Simulation summary

When monoclinic tungsten diphosphide (under an applied pressure of 6 GPa) is calculated with DFT (r2SCAN), the longest P–neighbour distance in the first coordination sphere is 2.738 Å and the volume strain ε_V is -2.859 %.